First-principles data

formula & space group & method & enthalpy of formation [eV atom⁻¹] \\
\hline
InNb$_6$Te$_3$Se$_5$ & P-6 & r2SCAN+rVV10 & -0.80 \\
SrPtIn & Pnma & DFT-r2SCAN & -0.88 \\